Formula & Functional & Remark & Activation barrier from the adsorbed reactant [eV] \\
\hline
Si(CH₃)(OH)(a) → SiCH₃(a) + OH(a) on the ruthenium (0001) surface & rev-vdW-DF2 & this method missed its lab check & 0.68 \\